Simulation summary

DFT (r2SCAN) gives Cr$_4$Cd$_2$CAs (P-3m1) (remark: not the ground state; doubtful) a lowest optical-branch frequency at the BZ center (negative for an imaginary mode) of 57.88 cm-1.
PET-MAD-S 1.6 (machine-learned potential) gives HgSiSbAs (I212121) a lowest optical-branch frequency at the BZ center (negative for an imaginary mode) of 27.21 cm-1.
PET-OMat-S (machine-learned potential) predicts that Ag$_2$NiAl$_4$ (R-3m) has a lowest optical-branch frequency at the BZ center (negative for an imaginary mode) of 30.14 cm-1.
DFT (LDA) gives Kr (P6$_3$/mmc) a lowest optical-branch frequency at the BZ center (negative for an imaginary mode) of 30.15 cm-1.
hybrid DFT (HSE06) gives Ba$_5$Hg (C2/m) a lowest optical-branch frequency at the BZ center (negative for an imaginary mode) of 29.75 cm-1.
MACE-MPA-0 (machine-learned potential) predicts that La4Al2O (I4/mmm) has a lowest optical-branch frequency at the BZ center (negative for an imaginary mode) of 26.79 cm-1.
DFT-PBEsol predicts that RuPd$_3$Ni$_2$Si$_3$ (Amm2) has a lowest optical-branch frequency at the BZ center (negative for an imaginary mode) of 89.86 cm-1.
hybrid DFT (HSE06) predicts that Ta$_4$Nb$_5$ (P-3m1) has a lowest optical-branch frequency at the BZ center (negative for an imaginary mode) of 36.79 cm-1.
DFT-PBEsol gives MgCoNi$_2$B (P4/mmm) a lowest optical-branch frequency at the BZ center (negative for an imaginary mode) of 87.92 cm-1.
DFT-PBEsol gives Sn2HgBi2 (I4/mmm) a lowest optical-branch frequency at the BZ center (negative for an imaginary mode) of 17.17 cm-1.
DFT-PBEsol predicts that Y$_2$CuZn$_4$Ga$_3$ (P-4m2) has a lowest optical-branch frequency at the BZ center (negative for an imaginary mode) of 55.23 cm-1.
rVV10 predicts that C$_{29}$H$_{23}$OP (Cc) has a lowest optical-branch frequency at the BZ center (negative for an imaginary mode) of 28.45 cm-1.
MACE-MPA-0+D3(BJ) (machine-learned potential) gives Cd$_3$ZnS$_3$Se (Amm2) a lowest optical-branch frequency at the BZ center (negative for an imaginary mode) of 28.58 cm-1.
PET-OMAD-S (machine-learned potential) gives ZnScAlTe4 (I-4) a lowest optical-branch frequency at the BZ center (negative for an imaginary mode) of 43.35 cm-1.
EAM (force field) predicts that Ni8Ag (I4/mmm) has a lowest optical-branch frequency at the BZ center (negative for an imaginary mode) of 134.6 cm-1.
DFT-PBEsol gives Sn$_3$SeTe$_2$ (P-3m1) (uniaxially strained by +1% along [0001], zero transverse strain) a lowest optical-branch frequency at the BZ center (negative for an imaginary mode) of 20.26 cm-1.